r²SCAN+D4 predicts that monoclinic GeAs (C2/m, no. 12) has a computed E_g (freestanding monolayer) of 1.85 eV.

r²SCAN+D4 gives 1T'-TaTe2 (C2/m) (orbitals: Ta Te) a computed E_g (freestanding monolayer) of 0.00 eV.

r²SCAN+rVV10 predicts that LuBiTe3 (R3m) has a computed E_g (freestanding monolayer) of 1.51 eV.

r²SCAN+rVV10 gives smirnite (Bi2O5Te) (orbitals: Bi O Te) a computed E_g (freestanding monolayer) of 3.29 eV.

optB86b-vdW predicts that Sb2Te2S (R-3m, no. 166) has a computed E_g (freestanding monolayer) of 0.76 eV.

r²SCAN+rVV10 predicts that Hf3Te2 (I4/mmm, no. 139) has a computed E_g (freestanding monolayer) of 0.00 eV.

r²SCAN+D4 gives HfSe5 (Cmcm) (orbitals: Hf Se) a computed E_g (freestanding monolayer) of 0.00 eV.

rev-vdW-DF2 predicts that BiSbTeSe2 (R3m, no. 160) has a computed E_g (freestanding monolayer) of 0.80 eV.